With RPBE on r2SCAN geometries, we obtain for Re substituting for W in amorphous W$_{36}$Si$_{14}$N$_{50}$ (mean of the per-site values) (remark: not checked against measurements; a learned potential made the glass; some hops don't start from their lowest state; the electronic state varies in some hops; sites were chosen for an easy hop of the host's atom) a vacancy-hop activation energy relative to W self-diffusion (migration barrier difference minus binding energy) of 0.41 eV.